Calculated properties

* O at the Σ9 (111)/(-1-15)[1-10] asymmetric tilt grain boundary in fcc Cu, 1.0 at/nm² of solute: PBEsol (remark: the same calculation in r2SCAN missed its lab check; a lower structure may exist) solute segregation energy from its most stable site in bulk Cu to the most favourable segregation site (negative for exothermic segregation) -0.85 eV
* O hopping along the Cu/TiN coincidence interface (Cu(111) ∥ TiN(111), N-terminated), 4:3 coincidence cell, rotation angle 30°, TiN strained by -2.4% and -2.4%: r2SCAN (remark: this method missed its lab check; an idealized interface) segregation energy relative to the most stable site in bulk Cu (negative = favourable) -0.40 eV
* Al diffusion along the coincidence interface of Cu(111) with N-terminated WC-type TaN(0001), 4:3 coincidence cell, rotation angle 30°, TaN strained by -0.6% and -0.6%: PBEsol (remark: the same calculation in r2SCAN missed its lab check; an idealized interface) segregation energy relative to the most stable site in bulk Cu (negative = favourable) -0.69 eV